Simulation summary

When intermetallic Ta<sub>3</sub>Cr<sub>8</sub>In (space group P3m1) is calculated with DFT (r2SCAN), the CIELAB lightness is 82, the CIELAB red-green coordinate a* is 0.00, the color parameter b* is -1 and the chroma in the CIE L*a*b* colour space is 1.
We ran DFT (r2SCAN) on intermetallic Cu<sub>8</sub>AuZn<sub>4</sub> (space group Pmm2) and found that its CIELAB lightness is 87, its CIELAB red-green coordinate a* is 4, its color parameter b* is 10 and its chroma in the CIE L*a*b* colour space is 11.
We ran DFT (r2SCAN) on intermetallic Hf<sub>3</sub>PdCu<sub>2</sub>Al<sub>3</sub> (space group P-62m) and found that its CIELAB lightness is 77, its CIELAB red-green coordinate a* is 0.00, its color parameter b* is 1 and its chroma in the CIE L*a*b* colour space is 1.
When La<sub>2</sub>RhPdP<sub>2</sub>O<sub>2</sub> (space group P-4m2) is calculated with DFT (r2SCAN), the CIELAB lightness is 63, the CIELAB red-green coordinate a* is -5, the color parameter b* is 4 and the chroma in the CIE L*a*b* colour space is 6.
When SrPdAl (space group Pnma) is calculated with DFT (r2SCAN), the CIELAB lightness is 81, the CIELAB red-green coordinate a* is -1, the color parameter b* is 0.00 and the chroma in the CIE L*a*b* colour space is 1.
We ran DFT (r2SCAN) on hafnium palladium carbide (Hf<sub>4</sub>PdC<sub>2</sub>) (space group Cmcm) and found that its CIELAB lightness is 72, its CIELAB red-green coordinate a* is 4, its color parameter b* is 5 and its chroma in the CIE L*a*b* colour space is 6.
We ran DFT (r2SCAN) on intermetallic La<sub>2</sub>Pd<sub>5</sub>Zn<sub>12</sub> (space group R-3m) and found that its CIELAB lightness is 82, its CIELAB red-green coordinate a* is 1, its color parameter b* is 7 and its chroma in the CIE L*a*b* colour space is 7.
When Nb<sub>4</sub>InC<sub>2</sub>O (space group P-6m2) is calculated with DFT (r2SCAN), the CIELAB lightness is 75, the CIELAB red-green coordinate a* is 2, the color parameter b* is 2 and the chroma in the CIE L*a*b* colour space is 3.